Simulation summary

We ran TASK on an O vacancy with added H near the interface of amorphous ZrO2 on amorphous Al2O3 (5.2 Å into the amorphous Al2O3 from interface 1) (remark: one site in one model; shallow levels aren't counted; the passivant doesn't stay bonded at the defect; a nearby site is lower; a lower state of another sort isn't counted; includes a wider rearrangement of the stack; its depth differs with its charge) and found that its stable charge with the Fermi level at the VBM of amorphous ZrO2 is 3 e and its stable charge with the Fermi level at the CBM of amorphous ZrO2 is -1 e.